DFT results

| Formula | Space group | Case | Theory | Remark | Result | measured |
|---|---|---|---|---|---|---|
| CrNb4N5 | I4/m, #87 | (100) facet, 13.7 Å thin film | HSE06 | - | calculated band-gap energy 0.00 eV | - |
| Cu4Sc3Si4 | C2/m, #12 | Vac_Si^{0} center (3-fold site), 33 atoms per supercell | r²SCAN+rVV10 | - | D(E) averaged from about 0.4 eV below to about 0.4 eV above EF 0.334 states/eV per atom | - |
| FeMn2 | C2/m, #12 | - | SevenNet-0 (machine-learned potential) | - | heat of formation -0.01 eV/atom | - |
| alpha-Li2O | - | Cr_Li center, site fraction 1/32 | HSE06 | doubtful | calculated largest eigenvalue gap in the neighborhood of the Fermi level 2.884 eV | undoped Li2O (Fm-3m): band gap = 8.0 eV (single crystal) |
| Ga3AuV12 | Pmmm, #47 | - | r2SCAN | - | D(E) averaged from about 0.4 eV below to about 0.4 eV above EF 1.295 states/eV per atom | - |
| Sn3PdSr2 | Fmmm, #69 | Pt_Pd center, site fraction 1/4 | HSE06 | - | D(E) averaged from about 0.4 eV below to about 0.4 eV above EF 0.371 states/eV per atom | - |
| CrB-type AlHf | - | - | r2SCAN | - | D(E) averaged from about 0.2 eV below to about 0.2 eV above EF 0.525 states/eV per atom; average electron speed at the Fermi level 5.147 10⁵ m/s | - |
| monoclinic In2Ge2O7 | - | Bi_Ge center, site fraction 1/6 | LDA | - | total magnetic moment per cell 0.926 μB; largest atomic spin magnetic moment 0.212 μB | - |
| VHfGe | P4/nmm, #129 | (100) facet, 14.6 Å thin film | rev-vdW-DF2 | doubtful: it includes the strain energy of another functional's geometry | surface energy per unit area 2.60 J m⁻² | - |
| La12In3Al | P4/mmm | neutral In vacancy (site 2 of 2), 32-atom cell, from the pure elements | PBEsol | - | formation energy 3.07 eV | - |
| MnMg5S6 | C2/m, #12 | Vac_Mg^{0} center (site 2 of 3), 36 atoms per supercell | HSEsol | - | calculated largest eigenvalue gap in the neighborhood of the Fermi level 1.872 eV; calculated HOMO-LUMO gap 0.754 eV; total magnetic moment per cell 13 μB; largest atomic spin magnetic moment 4.560 μB | - |
| Cu4Au | Immm, #71 | - | r2SCAN | - | lattice parameter a 2.674 Å; b-axis lattice constant 3.539 Å; length of lattice vector c 13.48 Å | - |
| ZrHfCN | P3m1, #156 | - | optPBE-vdW | - | D(E) averaged from about 0.4 eV below to about 0.4 eV above EF 0.256 states/eV per atom | - |
| In2Al2AsSb3 | P3m1 | (11-20) surface, 4.4 Å film | PBEsol | - | surface energy per unit area 0.44 J m⁻² | - |
| SrCaPtAl | R3m | (11-20) surface, 6.5 Å film | PBEsol | - | surface energy per unit area 0.83 J m⁻² | - |
| Ga2Ba3 | P4/mbm, #127 | - | HSE06 | - | D(E) averaged from about 0.4 eV below to about 0.4 eV above EF 0.944 states/eV per atom | - |
| MoZr2Ti2C5 | R3m, #160 | Zr_Ti^{0} center (site 2 of 2), 40 atoms per supercell | HSE06 | - | D(E) averaged from about 0.4 eV below to about 0.4 eV above EF 0.169 states/eV per atom | - |
| In6Ti5 | Immm, #71 | - | PBEsol | without LO-TO splitting | highest optical phonon frequency at Γ 254 cm^-1 | - |
| AuBa2 | I4/mcm, #140 | (100) facet, 3.9 Å thin film | r2SCAN | - | workfunction 2.07 eV | - |
| PtS2Cl2 | C2/m, #12 | 2D sheet, 4L | HISS | - | EA 6.05 eV | - |
| Hg4MgSeTe4 | Imm2, #44 | (100) facet, 9.1 Å thin film | PBEsol | - | calculated band-gap energy 0.76 eV | - |
| Nb2WTiSi4 | Pmm2 | - | r²SCAN+SOC | - | D(E) averaged from about 0.4 eV below to about 0.4 eV above EF 0.476 states/eV per atom | - |
| CaMgF4 | C2/c | neutral Ca vacancy, 24-atom cell, from the pure elements | PBEsol | - | formation energy 13.72 eV | - |
| PdCr3 | Pm-3n, #223 | - | PBEsol | - | volume per atom 12.1 Å^3/atom | - |